rev-vdW-DF2//r2SCAN+rVV10 run on a-SiO2 slab with 4.1 surface OH per nm², Mo(C6H6)2 adsorbed on a full inhibitor layer of acetic acid (bound by AcOH + OH* → C2H3O2* + H2O; 3.4 per nm²), 1.45 nm² supercell (remark: not checked against measurements; a structure isn't fully relaxed; one patch of a glass that a learned potential made; the slab has a lower form) finished: energy of molecular adsorption, with negative values meaning bound = -0.63 eV